First-principles data

PET-OMat-S (machine-learned potential) run on Co3Ag (space group Pmmn) finished: volume = 12.7 Å^3/atom
PBEsol run on intermetallic PdNiBi₂ (112̄0) (space group No. 164), 4.2 Å slab finished: average nearest-neighbor distance ⟨dNN⟩ = 2.580 Å, slab thickness between the outermost nuclei = 2.629 Å, minimum nearest-neighbour distance = 2.541 Å